Computed values

formula, space group, case, theory, remark, highest-frequency Γ mode without LO–TO splitting [cm⁻¹]
CsNaSe, P4/nmm, -, DFT-PBEsol, without LO-TO splitting, 189
Sr4Zn, Pm-3m, -, DFT-r2SCAN, without LO-TO splitting, 147
AlGa3P2Sb2, Cmm2, -, DFT-r2SCAN, without LO-TO splitting, 390
Br2Cl4K2Mn, I4/mmm, (001) plane strained biaxially by +1.2%, MACE-MPA-0 (machine-learned potential), without LO-TO splitting, 322